thermal atomic layer deposition of ruthenium on Ru(10-11) from (ethylbenzene)(1,3-cyclohexadiene)ruthenium and then H2O, doses: 10 Pa for 2 s then 100 Pa for 10 s, with 5 s purges, PhEt: ethylbenzene, chd: 1,3-cyclohexadiene; a mean-field microkinetic model on rev-vdW-DF2 (worse than guessing on published processes) (remark: this model missed its lab check; the model has no sink for the precursor's carbon, so any that stays limits growth; no growth of Ru, with solid C favoured; that may be false, as this functional puts deposition too far uphill); net number of Ru atoms deposited per unit area per cycle at 100 °C 0.00 atoms/nm²; net number of Ru atoms deposited per unit area per cycle at 200 °C 0.00 atoms/nm²